Calculated properties

Formula; Space group; Theory; Volume [Å³/atom]
Mg2ZrIr3; Cmmm; r²SCAN+SOC; 15.7